Relaxed structures from a DFT study of a Si vacancy near the interface of HfO2/SiO2 on Si0.5Ge0.5(001) strained to Si

They can include metastable forms and reference structures, such as a clean host or a free molecule. Learned potentials proposed many of the starting structures, and made any amorphous part.

A periodic cell (Ge40H4Hf33O130Si81, charge +2), relaxed in r2SCAN:
288
Lattice="10.8885 0 0 0 10.8885 0 1.0953 -0.3708 38.3968" pbc="T T T"
O 2.837 2.775 0.048
Si 4.036 3.874 0.134
O 8.303 8.138 0.089
Si 9.458 9.276 0.106
Si 1.591 1.754 0.247
Si 1.969 7.053 0.212
Si 4.037 9.456 0.207
Si 7.216 6.962 0.321
Si 7.492 1.802 0.386
Si 9.139 3.622 0.398
Si 0.195 8.116 1.427
Si 2.832 0.116 1.491
Si 5.653 2.738 1.52
Ge 5.608 8.239 1.518
Si 8.479 0.05 1.569
Si 3.019 5.491 1.576
Ge 0.067 2.8 1.683
Si 8.34 5.407 1.663
Ge 1.505 9.553 2.838
Si 4.256 1.395 2.907
Si 9.771 6.798 2.93
Ge 7.016 9.612 2.929
Ge 6.961 4.063 3.013
Ge 1.549 4.199 2.972
Ge 4.31 6.86 2.994
Ge 9.743 1.327 3.105
Si 2.909 2.758 4.331
Si 8.379 8.179 4.303
Si 2.883 8.266 4.297
Si 5.586 0.03 4.35
Si 8.362 2.737 4.45
Si 0.169 5.486 4.425
Ge 5.662 5.464 4.417
Ge 0.247 -0.032 4.473
Ge 1.6 6.871 5.72
Si 4.239 9.543 5.73
Ge 1.613 1.415 5.834
Ge 6.968 1.358 5.777
Ge 4.213 4.148 5.769
Si 9.716 4.114 5.822
Ge 7.027 6.864 5.788
Ge 9.672 9.506 5.799
Si 3.231 5.845 7.147
Si 5.312 7.921 7.089
Si 2.956 -0.013 7.214
Si 8.276 -0.044 7.216
Si 0.235 2.814 7.221
Ge 5.606 2.783 7.21
Si 8.342 5.467 7.217
Ge 0.216 8.165 7.235
Ge 1.75 4.312 8.506
Ge 6.833 9.361 8.522
Ge 4.266 1.388 8.619
Si 9.69 1.369 8.563
Ge 9.691 6.815 8.629
Ge 6.837 4.274 8.661
Ge 1.72 9.408 8.66
Si 11.045 -0.058 9.965
Si 8.289 2.748 9.982
Si 2.962 2.868 10.014
Si 3.203 7.892 10.044
Ge 5.661 -0.014 10.051
Ge 11.132 5.462 10.065
Si 5.331 5.698 10.087
Si 8.306 8.183 10.051
Ge 1.55 1.391 11.207
Ge 9.639 4.087 11.382
Ge 6.942 6.813 11.437
Ge 4.309 9.48 11.443
Si 9.669 9.547 11.432
Ge 7.027 1.384 11.493
Si 4.287 4.145 11.51
Ge 1.614 6.851 11.476
Si 2.902 0.092 12.658
Ge 11.05 2.644 12.72
Si 11.043 8.198 12.814
Si 8.337 -0.046 12.933
Si 5.626 2.746 12.899
Si 2.945 5.494 12.908
Si 8.302 5.452 12.853
Ge 5.7 8.205 12.994
Ge 1.601 9.614 14.046
Ge 1.52 4.063 14.066
Si 4.234 1.314 14.159
Si 9.692 6.823 14.176
Ge 9.75 1.296 14.261
Ge 6.964 4.108 14.341
Ge 4.204 6.893 14.405
Ge 7.048 9.556 14.537
Si 2.627 2.502 15.414
Si 10.882 5.227 15.402
Si 8.696 2.965 15.539
Si 0.534 0.181 15.552
Si 3.253 8.801 15.559
Si 5.046 10.466 15.552
Si 5.834 5.774 15.69
Si 8.27 7.83 15.809
O 1.567 1.377 15.94
O 9.791 4.116 15.968
O 7.059 6.777 16.067
H 0.761 5.882 16.478
O 3.1 3.299 16.735
H 5.272 0.078 16.936
O 8.182 2.173 16.855
O 11.187 10.247 16.937
O 2.479 8.685 17.011
O 5.112 5.432 17.09
O 8.962 8.049 17.269
Si 1.283 9.361 17.914
O 6.509 3.576 18.183
Si 2.616 3.358 18.296
O 10.056 5.881 18.319
Si 7.872 2.715 18.365
O 1.092 3.962 18.372
Si 5.335 4.646 18.488
Si 9.813 7.466 18.55
O 11.248 8.213 18.563
O 9.259 3.445 18.816
O 2.702 1.867 18.878
O 3.848 4.187 18.972
Si 10.534 4.468 18.992
O 1.974 10.252 19.055
O 7.422 1.516 19.313
O 5.97 5.57 19.641
Si 2.097 0.762 19.884
O 9.014 7.722 19.953
O 0.602 1.3 20.231
O 6.694 10.065 20.308
Si 7.555 0.539 20.591
O 10.771 4.721 20.55
O 9.161 0.277 20.717
O 2.976 0.584 21.211
Si 6.425 5.188 21.158
Si 10.408 1.041 21.383
O 7.871 4.524 21.388
Si 9.227 7.993 21.553
Hf 6.028 8.807 21.661
O 5.322 4.151 21.773
O 6.428 6.666 21.842
O 10.415 8.948 21.867
O 7.124 1.194 21.99
O 3.291 5.752 21.987
O 10.049 2.422 22.227
Hf 9.75 4.466 22.172
O 4.175 8.228 22.188
O 9.352 6.582 22.4
O 7.899 8.584 22.385
O 2.889 3.138 22.499
Si 3.924 4.362 22.528
O 1.58 7.689 22.469
O 11.041 0.273 22.661
Si 3.046 7.182 22.69
O 5.408 10.288 22.91
Hf 3.188 1.034 23.136
Hf 0.72 9.227 23.437
O 11.328 4.818 23.469
O 2.606 9.952 23.61
Hf 7.618 6.65 23.671
Hf 6.61 0.848 23.88
O 4.941 1.968 23.921
O 1.613 1.808 24.053
O 6.505 5.018 24.141
O 3.871 4.603 24.181
Hf 10.46 1.534 24.29
O 8.436 1.985 24.337
O 8.894 4.866 24.27
O 3.38 7.21 24.365
O 5.911 7.627 24.356
Hf 1.876 3.825 24.498
Hf 4.461 9.196 24.457
O 11.495 7.824 24.976
Hf 10.465 6.03 25.063
O 8.771 7.458 25.116
O 10.664 10.595 25.057
O 6.245 10.146 25.224
Hf 7.534 3.61 25.336
Hf 5.071 5.929 25.305
O 3.741 0.34 25.373
O 11.028 3.077 25.58
O 1.413 5.478 25.793
O 6.613 1.67 25.884
Hf 4.575 2.207 26.054
O 2.744 3.007 26.222
O 5.619 4.016 26.251
Hf 2.185 7.317 26.33
O 3.744 8.773 26.355
O 6.733 6.272 26.641
O 3.792 6.027 26.831
O 8.63 9.768 26.849
O 9.821 5.989 26.935
Hf 6.846 -0.252 27.089
Hf 8.328 7.587 27.11
Hf 10.548 10.418 27.108
O 1.48 0.775 27.172
O 8.026 3.755 27.23
O 1.306 9.117 27.188
Hf 3.045 10.476 27.222
O 9.951 1.452 27.35
Hf 0.964 2.715 27.474
O 4.715 0.885 27.677
O 6.529 8.803 27.881
Hf 6.536 4.914 28.209
O 10.002 7.94 28.345
O 1.965 6.896 28.392
O 7.294 1.125 28.522
O 10.417 3.908 28.529
O 2.268 3.786 28.643
Hf 8.902 2.491 28.694
O 4.931 3.655 28.766
Hf 3.402 5.47 28.807
O 8.051 6.166 28.87
Hf 9.982 5.851 29.068
O 5.25 6.378 29.17
O 2.795 9.712 29.181
O 10.646 10.331 29.196
Hf 0.862 8.51 29.293
Hf 5.624 1.875 29.518
O 0.953 1.862 29.674
O 7.322 3.464 29.724
Hf 5.798 8.315 29.706
O 5.432 10.465 29.973
O 3.76 1.497 30.229
O 11.091 6.938 30.444
Hf 2.387 2.962 30.517
O 9.301 1.877 30.597
O 2.936 5.112 30.703
O 7.412 8.191 30.691
Hf 3.63 10.35 30.829
Hf 10.925 0.487 30.9
O 9.559 4.661 31.062
O 4.429 8.455 31.211
O 0.957 9.36 31.206
O 5.881 2.495 31.562
Hf 7.954 3.236 31.703
O 1.975 0.855 31.93
O 1.086 3.689 31.97
Si 10.605 4.501 32.27
Si 7.736 8.403 32.256
O 3.529 3.378 32.397
O 7.107 4.921 32.403
Hf 11.187 7.862 32.439
O 9.196 7.848 32.544
O 9.908 0.085 32.598
O 2.417 7.211 32.586
O 7.479 9.953 32.623
Si 4.859 2.598 32.829
Hf 2.538 5.183 32.762
O 11.257 5.81 32.946
O 7.836 1.711 32.967
O 3.252 9.836 33.022
O 6.527 7.589 33.08
Si 8.433 0.242 33.226
O 4.291 1.126 33.239
Si 2.782 0.471 33.308
O 4.751 5.938 33.266
Hf 4.088 7.95 33.258
O 9.796 3.576 33.378
Si 6.399 5.936 33.403
O 5.467 3.323 34.168
O 11.235 8.709 34.252
O 1.96 0.77 34.636
O 2.455 5.191 34.742
O 7.209 5.836 34.829
O 8.287 0.052 34.858
Si 10.011 3.428 35.023
O 3.451 7.618 35.144
O 11.534 2.879 35.397
O 8.825 2.504 35.595
O 9.674 4.904 35.585
O 9.29 7.46 35.59
Si 1.982 1.957 35.738
O 3.515 2.541 35.681
Si 5.14 2.798 35.679
Si 2.472 6.455 35.736
Si 10.791 8.129 35.67
Si 7.836 1.236 35.847
Si 8.521 6.046 35.762
O 6.225 1.576 35.853
O 11.861 6.989 36.088
O 5.467 3.8 36.946
O 10.829 9.221 36.928
O 1.881 1.266 37.218
O 2.903 5.881 37.218
O 7.917 5.951 37.285
O 8.165 0.757 37.361
H 5.716 9.641 37.358
H 10.762 3.675 37.488
O 4.016 7.953 38.236

A periodic cell (Ge40H4Hf33O130Si81, charge +2), relaxed in r2SCAN:
288
Lattice="10.8885 0 0 0 10.8885 0 1.0953 -0.3708 38.3968" pbc="T T T"
O 2.84 2.74 0.077
O 8.308 8.119 0.131
Si 9.457 9.264 0.147
Si 4.027 3.853 0.17
Si 1.965 7.035 0.245
Si 1.584 1.73 0.279
Si 4.037 9.441 0.26
Si 7.476 1.797 0.438
Si 7.21 6.951 0.357
Si 9.116 3.614 0.464
Si 2.829 0.096 1.543
Si 0.202 8.1 1.469
Si 8.459 0.029 1.607
Si 5.636 2.742 1.577
Si 3.004 5.463 1.614
Ge 5.599 8.212 1.567
Ge 0.065 2.783 1.712
Si 8.305 5.402 1.725
Ge 1.534 9.508 2.907
Si 4.241 1.394 2.963
Ge 1.545 4.161 3.029
Ge 4.288 6.836 3.041
Si 9.763 6.787 2.965
Ge 7 9.588 2.982
Ge 9.736 1.308 3.132
Ge 6.908 4.087 3.092
Si 8.381 8.158 4.347
Si 5.556 0.014 4.394
Si 2.904 2.732 4.423
Si 2.906 8.217 4.408
Si 8.343 2.731 4.455
Si 0.167 5.477 4.451
Ge 5.6 5.482 4.529
Ge 0.258 10.835 4.49
Ge 6.955 1.353 5.778
Si 9.717 4.082 5.814
Ge 1.557 6.843 5.806
Ge 7.045 6.853 5.848
Si 4.252 9.537 5.832
Ge 9.673 9.517 5.818
Ge 1.609 1.333 5.914
Ge 4.161 4.155 5.896
Si 8.353 0.045 7.208
Ge 5.58 2.722 7.225
Si 11.063 2.738 7.23
Si 8.356 5.41 7.217
Si 5.631 8.216 7.236
Ge 11.044 8.14 7.278
Si 2.912 5.632 7.366
Si 2.908 10.761 7.364
Si 9.695 1.372 8.587
Ge 1.543 4.146 8.602
Ge 6.964 4.098 8.623
Ge 9.641 6.774 8.648
Ge 7.036 9.561 8.6
Ge 4.247 1.341 8.655
Si 4.321 7.011 8.777
Ge 1.523 9.326 8.861
Si 10.956 -0.036 10.017
Si 8.321 2.688 10.018
Si 2.929 2.808 10.02
Si 5.601 5.477 10.039
Ge 5.628 -0.036 10.091
Ge 11.083 5.492 10.107
Si 8.341 8.191 10.067
Ge 4.22 9.164 11.105
Ge 1.546 1.335 11.229
Ge 1.588 7.167 11.192
Ge 9.635 4.063 11.42
Si 4.263 4.156 11.445
Ge 7.005 6.774 11.431
Ge 6.97 1.399 11.514
Si 9.614 9.573 11.483
Si 2.936 -0.088 12.508
Ge 11.069 2.63 12.731
Si 2.925 5.672 12.679
Si 11.011 8.218 12.799
Si 8.27 -0.029 12.931
Si 5.569 2.768 12.889
Si 8.309 5.438 12.881
Ge 5.649 8.164 12.888
Ge 1.557 4.175 13.927
Si 4.192 1.243 14.045
Ge 1.606 9.603 14.011
Ge 9.721 1.282 14.234
Si 9.697 6.826 14.172
Ge 6.944 4.093 14.343
Ge 4.177 6.885 14.338
Ge 6.99 9.535 14.473
Si 2.625 2.545 15.293
Si 10.909 5.233 15.36
Si 0.54 0.212 15.493
Si 8.708 2.96 15.523
Si 3.243 8.79 15.529
Si 5.019 10.46 15.501
Si 5.809 5.768 15.654
O 1.494 1.49 15.815
Si 8.246 7.834 15.777
O 9.831 4.098 15.908
O 7.032 6.779 16.017
H 0.795 5.848 16.453
O 3.089 3.299 16.648
O 8.21 2.173 16.847
H 5.255 0.098 16.875
O 11.249 10.298 16.897
O 2.491 8.677 16.994
O 5.095 5.46 17.067
O 8.924 8.054 17.246
Si 1.299 9.377 17.884
O 6.523 3.601 18.124
Si 2.611 3.347 18.218
Si 7.88 2.736 18.345
O 1.097 3.973 18.33
O 10.066 5.902 18.289
Si 5.333 4.649 18.451
Si 9.802 7.485 18.519
O 11.227 8.248 18.509
O 2.675 1.852 18.796
O 9.264 3.472 18.791
O 3.851 4.153 18.908
Si 10.545 4.487 18.963
O 1.982 10.245 19.049
O 7.417 1.557 19.314
O 5.953 5.558 19.624
Si 2.098 0.773 19.851
O 9.021 7.739 19.933
O 0.604 1.307 20.212
O 6.69 10.094 20.302
O 10.778 4.734 20.524
Si 7.551 0.569 20.586
O 9.158 0.302 20.706
Si 6.422 5.196 21.143
O 2.987 0.628 21.178
Si 10.412 1.058 21.369
O 7.872 4.538 21.371
Si 9.229 8.007 21.536
Hf 6.027 8.826 21.651
O 5.323 4.163 21.773
O 6.425 6.678 21.822
O 10.414 8.963 21.86
O 7.123 1.218 21.988
O 3.297 5.771 21.983
O 10.055 2.44 22.211
Hf 9.757 4.485 22.151
O 4.177 8.246 22.182
O 9.351 6.595 22.382
O 7.899 8.595 22.367
O 2.888 3.159 22.496
Si 3.926 4.381 22.528
O 1.583 7.706 22.465
O 11.044 0.289 22.649
Si 3.049 7.2 22.687
O 5.414 10.302 22.907
Hf 3.187 1.054 23.113
Hf 0.721 9.243 23.431
O 11.327 4.83 23.461
O 2.608 9.975 23.593
Hf 7.616 6.661 23.657
Hf 6.61 0.865 23.878
O 4.935 1.976 23.916
O 1.616 1.824 24.044
O 6.505 5.034 24.143
O 3.871 4.621 24.181
Hf 10.463 1.551 24.279
O 8.439 2.001 24.334
O 8.894 4.88 24.257
O 5.912 7.641 24.349
O 3.38 7.23 24.363
Hf 1.876 3.84 24.497
Hf 4.46 9.216 24.456
O 11.493 7.841 24.972
Hf 10.461 6.044 25.058
O 8.764 7.466 25.109
O 10.67 10.617 25.055
O 6.246 10.162 25.224
Hf 7.535 3.625 25.338
Hf 5.072 5.946 25.309
O 3.741 0.348 25.379
O 11.029 3.087 25.578
O 1.41 5.493 25.788
O 6.612 1.688 25.878
Hf 4.572 2.217 26.053
O 2.743 3.022 26.221
O 5.618 4.03 26.252
Hf 2.182 7.331 26.332
O 3.742 8.785 26.354
O 6.729 6.289 26.648
O 3.788 6.041 26.833
O 8.635 9.78 26.846
O 9.819 6.005 26.932
Hf 6.851 -0.238 27.089
Hf 8.329 7.598 27.108
Hf 10.553 10.437 27.109
O 1.485 0.79 27.181
O 8.024 3.768 27.234
O 1.306 9.13 27.193
Hf 3.048 10.487 27.229
O 9.954 1.468 27.36
Hf 0.964 2.729 27.477
O 4.716 0.902 27.681
O 6.534 8.822 27.891
Hf 6.535 4.927 28.215
O 1.959 6.907 28.394
O 10 7.949 28.351
O 7.292 1.141 28.522
O 10.416 3.924 28.535
O 2.269 3.797 28.648
Hf 8.902 2.506 28.703
O 4.932 3.672 28.776
Hf 3.4 5.483 28.814
O 8.051 6.179 28.875
Hf 9.983 5.866 29.074
O 5.248 6.396 29.175
O 2.797 9.722 29.19
O 10.648 10.343 29.2
Hf 0.859 8.523 29.301
Hf 5.623 1.889 29.528
O 0.95 1.876 29.687
O 7.321 3.477 29.735
Hf 5.8 8.332 29.718
O 5.431 10.481 29.983
O 3.759 1.511 30.237
Hf 2.386 2.976 30.526
O 11.088 6.952 30.454
O 9.296 1.883 30.605
O 2.931 5.127 30.709
O 7.411 8.209 30.71
Hf 3.629 10.363 30.84
Hf 10.923 0.498 30.909
O 9.56 4.665 31.083
O 4.435 8.472 31.226
O 0.952 9.371 31.216
O 5.882 2.503 31.578
Hf 7.954 3.246 31.717
O 1.974 0.866 31.941
O 1.09 3.7 31.987
Si 10.608 4.508 32.291
Si 7.737 8.416 32.276
O 3.535 3.395 32.403
O 7.108 4.927 32.428
Hf 11.187 7.875 32.458
O 9.912 0.098 32.614
O 2.42 7.224 32.6
O 9.197 7.859 32.559
O 7.484 9.964 32.653
Si 4.859 2.61 32.846
Hf 2.541 5.195 32.776
O 7.842 1.724 32.986
O 11.26 5.822 32.958
O 3.248 9.848 33.036
O 6.531 7.598 33.1
Si 8.439 0.256 33.251
Si 2.777 0.483 33.321
O 4.285 1.139 33.252
O 4.753 5.951 33.282
Hf 4.088 7.963 33.276
O 9.807 3.584 33.406
Si 6.402 5.946 33.425
O 5.458 3.33 34.193
O 11.23 8.71 34.279
O 1.953 0.781 34.65
O 2.458 5.2 34.755
O 8.297 0.07 34.885
O 7.209 5.846 34.854
Si 10.014 3.436 35.053
O 3.454 7.624 35.162
O 11.532 2.883 35.44
O 8.824 2.517 35.624
O 9.676 4.913 35.612
O 9.289 7.465 35.622
O 3.511 2.54 35.709
Si 5.135 2.799 35.705
Si 10.792 8.13 35.699
Si 1.98 1.953 35.768
Si 8.519 6.051 35.791
Si 2.478 6.459 35.758
Si 7.836 1.249 35.878
O 6.224 1.579 35.868
O 11.866 6.99 36.11
O 5.46 3.788 36.983
O 10.829 9.211 36.968
O 1.884 1.247 37.242
O 2.911 5.882 37.238
O 7.915 5.95 37.314
O 8.152 0.779 37.399
H 5.728 9.619 37.414
H 10.708 3.69 37.547
O 4.012 7.942 38.287

A periodic cell (Ge40H4Hf33O130Si81, charge +3, net moment 1 μB), relaxed in r2SCAN:
288
Lattice="10.8885 0 0 0 10.8885 0 1.0953 -0.3708 38.3968" pbc="T T T"
O 2.854 2.8 0.088
Si 4.041 3.914 0.129
O 8.329 8.168 0.141
Si 9.477 9.313 0.106
Si 1.994 7.101 0.202
Si 4.051 9.516 0.225
Si 1.6 1.786 0.262
Si 7.236 6.992 0.333
Si 7.499 1.854 0.396
Si 9.14 3.681 0.428
Si 0.228 8.152 1.445
Si 2.85 0.163 1.549
Si 5.662 2.808 1.548
Ge 5.614 8.273 1.53
Si 8.489 0.091 1.569
Si 3.032 5.536 1.589
Ge 0.081 2.855 1.702
Si 8.336 5.448 1.728
Si 4.264 1.491 2.945
Si 9.809 6.841 2.946
Ge 1.547 9.558 2.884
Ge 7.023 9.65 2.919
Ge 1.572 4.25 2.991
Ge 4.32 6.895 3.015
Ge 9.75 1.369 3.101
Ge 6.922 4.135 3.079
Si 5.598 0.086 4.332
Si 8.396 8.219 4.283
Si 8.363 2.781 4.449
Si 2.935 2.868 4.414
Si 2.924 8.268 4.388
Ge 0.265 0.005 4.463
Si 0.208 5.53 4.465
Ge 5.618 5.534 4.527
Ge 6.972 1.396 5.759
Ge 1.624 1.453 5.822
Si 9.736 4.135 5.809
Ge 1.626 6.883 5.835
Ge 7.081 6.916 5.807
Si 4.289 9.612 5.752
Ge 9.662 9.557 5.762
Ge 4.17 4.295 5.973
Si 5.64 8.262 7.125
Si 2.947 0.025 7.199
Si 8.347 0.056 7.189
Ge 5.59 2.758 7.205
Si 11.084 2.78 7.208
Si 8.383 5.474 7.203
Ge 11.024 8.196 7.204
Si 2.972 5.802 7.559
Ge 4.256 1.379 8.634
Si 9.724 1.373 8.562
Ge 6.996 4.107 8.593
Ge 1.582 4.163 8.601
Ge 9.697 6.801 8.644
Ge 1.583 9.513 8.581
Ge 7.016 9.538 8.572
Si 2.948 7.875 9.735
Si 11.004 -0.056 9.974
Ge 5.642 -0.021 10.044
Si 8.329 2.647 10.007
Si 2.919 2.785 10.024
Si 8.341 8.177 10.038
Si 5.628 5.329 10.093
Ge 11.03 5.396 10.099
Ge 1.536 1.319 11.24
Ge 4.266 9.318 11.247
Ge 9.596 4.015 11.432
Ge 1.596 6.802 11.39
Ge 6.949 6.782 11.381
Si 9.675 9.509 11.441
Ge 7.008 1.33 11.508
Si 4.272 4.054 11.492
Si 2.908 -0.054 12.59
Ge 11.046 2.587 12.745
Si 2.953 5.475 12.834
Si 11.053 8.142 12.784
Si 8.322 -0.103 12.923
Si 5.613 2.673 12.911
Si 8.268 5.392 12.869
Ge 5.638 8.128 12.914
Ge 1.542 4.038 14.028
Ge 1.603 9.539 14.034
Si 4.213 1.203 14.116
Si 9.686 6.774 14.146
Ge 9.727 1.233 14.257
Ge 6.926 4.056 14.348
Ge 4.186 6.84 14.377
Ge 7.013 9.475 14.477
Si 2.627 2.451 15.375
Si 10.887 5.181 15.373
Si 0.527 0.128 15.532
Si 8.692 2.914 15.537
Si 5.046 10.396 15.534
Si 3.249 8.747 15.562
Si 5.813 5.731 15.688
Si 8.266 7.78 15.783
O 1.537 1.351 15.882
O 9.799 4.062 15.923
O 7.058 6.72 16.023
H 0.745 5.857 16.45
O 3.103 3.236 16.698
O 8.171 2.136 16.849
H 5.306 0.022 16.906
O 11.204 10.2 16.915
O 2.486 8.636 17.012
O 5.084 5.428 17.087
O 8.953 8.01 17.237
Si 1.287 9.319 17.916
O 6.512 3.576 18.135
Si 2.608 3.311 18.266
O 1.089 3.931 18.332
O 10.048 5.847 18.287
Si 7.86 2.7 18.36
Si 5.324 4.623 18.48
Si 9.802 7.43 18.534
O 11.24 8.172 18.538
O 2.681 1.82 18.841
O 9.258 3.418 18.787
O 3.841 4.137 18.94
Si 10.534 4.439 18.974
O 1.967 10.215 19.052
O 7.388 1.516 19.311
O 5.954 5.542 19.633
Si 2.087 0.733 19.879
O 9.007 7.7 19.929
O 0.593 1.273 20.219
O 6.678 10.059 20.301
O 10.772 4.698 20.527
Si 7.538 0.532 20.589
O 9.146 0.277 20.693
O 2.971 0.574 21.201
Si 6.424 5.176 21.153
Si 10.393 1.03 21.373
O 7.872 4.513 21.366
Si 9.227 7.983 21.534
Hf 6.021 8.802 21.664
O 5.323 4.139 21.772
O 6.428 6.658 21.827
O 10.422 8.935 21.832
O 7.118 1.187 21.988
O 3.294 5.744 21.983
O 10.044 2.416 22.209
Hf 9.751 4.46 22.161
O 4.168 8.222 22.171
O 9.35 6.573 22.38
O 7.903 8.577 22.367
O 2.89 3.13 22.494
Si 3.926 4.355 22.528
O 1.577 7.677 22.464
O 11.015 0.26 22.655
Si 3.044 7.175 22.683
O 5.401 10.286 22.909
Hf 3.186 1.028 23.132
Hf 0.714 9.217 23.424
O 11.325 4.812 23.457
O 2.597 9.946 23.601
Hf 7.619 6.648 23.66
Hf 6.606 0.845 23.881
O 4.937 1.965 23.918
O 1.606 1.802 24.039
O 6.504 5.019 24.138
O 3.869 4.597 24.181
Hf 10.455 1.529 24.283
O 8.432 1.985 24.331
O 8.893 4.863 24.256
O 5.909 7.629 24.338
O 3.38 7.209 24.359
Hf 1.872 3.82 24.492
Hf 4.454 9.195 24.456
O 11.491 7.821 24.968
Hf 10.463 6.025 25.057
O 8.769 7.455 25.106
O 10.664 10.595 25.056
O 6.237 10.146 25.226
Hf 7.532 3.61 25.334
Hf 5.069 5.931 25.301
O 3.733 0.339 25.366
O 11.025 3.075 25.574
O 1.411 5.475 25.784
O 6.611 1.672 25.881
Hf 4.572 2.21 26.048
O 2.739 3.006 26.217
O 5.617 4.019 26.25
Hf 2.179 7.317 26.325
O 3.739 8.772 26.352
O 6.728 6.279 26.638
O 3.788 6.029 26.828
O 8.628 9.772 26.842
O 9.818 5.992 26.93
Hf 6.845 -0.248 27.088
Hf 8.327 7.591 27.101
Hf 10.546 10.423 27.106
O 1.477 0.78 27.177
O 8.023 3.759 27.228
O 1.302 9.12 27.184
Hf 3.041 10.479 27.217
O 9.949 1.457 27.352
Hf 0.961 2.72 27.47
O 4.709 0.893 27.674
O 6.532 8.807 27.883
Hf 6.534 4.921 28.207
O 10.002 7.944 28.339
O 1.954 6.895 28.387
O 7.289 1.131 28.521
O 10.414 3.913 28.531
O 2.267 3.79 28.643
Hf 8.899 2.497 28.693
O 4.929 3.664 28.771
Hf 3.4 5.476 28.804
O 8.05 6.173 28.869
Hf 9.982 5.859 29.062
O 5.248 6.387 29.171
O 2.794 9.712 29.176
O 10.645 10.335 29.199
Hf 0.861 8.518 29.288
Hf 5.621 1.881 29.516
O 0.952 1.868 29.683
O 7.32 3.472 29.727
Hf 5.805 8.322 29.708
O 5.425 10.468 29.97
O 3.76 1.503 30.238
O 11.085 6.952 30.448
Hf 2.387 2.97 30.517
O 9.294 1.88 30.602
O 2.93 5.127 30.704
O 7.418 8.212 30.702
Hf 3.622 10.354 30.825
Hf 10.923 0.495 30.901
O 9.561 4.663 31.073
O 4.433 8.463 31.214
O 0.967 9.37 31.206
O 5.887 2.497 31.568
Hf 7.955 3.243 31.702
O 1.976 0.866 31.942
O 1.093 3.698 31.978
Si 10.612 4.509 32.276
Si 7.743 8.421 32.267
O 3.537 3.395 32.395
O 7.118 4.927 32.426
Hf 11.192 7.871 32.431
O 9.915 0.098 32.612
O 2.424 7.224 32.592
O 9.202 7.866 32.56
O 7.484 9.968 32.65
Si 4.863 2.61 32.83
Hf 2.543 5.196 32.759
O 11.263 5.821 32.949
O 7.845 1.731 32.99
O 3.262 9.852 33.029
O 6.535 7.601 33.089
Si 8.441 0.26 33.241
Si 2.786 0.485 33.315
O 4.29 1.149 33.268
O 4.76 5.952 33.28
Hf 4.099 7.965 33.251
O 9.814 3.586 33.396
Si 6.408 5.95 33.414
O 5.466 3.343 34.172
O 11.253 8.714 34.257
O 1.967 0.785 34.652
O 2.458 5.21 34.75
O 7.219 5.858 34.848
O 8.3 0.079 34.881
Si 10.023 3.447 35.034
O 3.464 7.644 35.15
O 11.538 2.894 35.437
O 8.834 2.536 35.625
O 9.691 4.926 35.599
O 9.306 7.482 35.62
Si 1.989 1.97 35.75
O 3.519 2.56 35.712
Si 5.141 2.82 35.677
Si 2.488 6.479 35.732
Si 10.811 8.143 35.672
Si 8.537 6.065 35.768
Si 7.84 1.269 35.854
O 6.229 1.605 35.869
O 11.882 7.013 36.121
O 5.468 3.829 36.949
O 10.842 9.244 36.934
O 1.895 1.281 37.241
O 2.942 5.917 37.222
O 7.948 5.969 37.307
O 8.153 0.806 37.386
H 5.734 9.711 37.385
H 10.748 3.787 37.529
O 4.023 8.021 38.258
